Simulation summary

1. unsaturated bond on a Ga atom bonded to three N atoms, close to the interface of SiO2 on the polar faces of Al0.25Ga0.75N, 0.6 Å into the Al0.25Ga0.75N from interface 1, the metal face, (0001), of Al0.25Ga0.75N against SiO2, total charge 0, reaction: among the atoms of Ga-H + H′2, a step that breaks Ga-H and H-H and forms Ga-O and H-H: HISS (remark: one path at one site in one model; a more direct path may be much lower; the H2 is bound to the site; not checked against measurements) transition-state energy E_TS referenced to the isolated neutral passivated dangling bond and H2(g) 0.43 eV